Calculated properties

Q: What does r²SCAN+rVV10 give for Bi3O4I (#123)?
A: The E_form is -1.28 eV atom⁻¹.

Q: What does HSE06+D3 give for Ba2CuMgO2TeF (#129)?
A: The E_form is -2.46 eV atom⁻¹.

Task: estimate the vdW-DF3-opt2 result for Ta2S (#129).
Answer: E_form -0.64 eV atom⁻¹

Q: What does HSE06 give for TaMoO4 (#109)?
A: The E_form is -2.42 eV atom⁻¹.

Q: What does r²SCAN give for Al35BN36 (P3m1)?
A: The E_form is -1.59 eV atom⁻¹.

Q: What does r²SCAN+U give for TiVO3 (#161)?
A: The E_form is -2.89 eV atom⁻¹.

Q: What does r²SCAN give for BaZrP2 (#129)?
A: The E_form is -1.35 eV atom⁻¹.

Q: What does r²SCAN give for Li2Ta5Ru3Ir3Al2Sn3 (C2)?
A: The E_form is -0.56 eV atom⁻¹.

Q: What does r²SCAN give for (VO)2(SeO3)3 (P21/c)?
A: The E_form is -1.49 eV atom⁻¹.

Task: estimate the r²SCAN result for Re5CN (#187).
Answer: E_form -0.08 eV atom⁻¹

Task: estimate the r²SCAN result for CoGa5(BO3)6 (#2).
Answer: E_form -2.26 eV atom⁻¹

Q: What does r²SCAN give for LaGe3 (#166)?
A: The E_form is -0.47 eV atom⁻¹.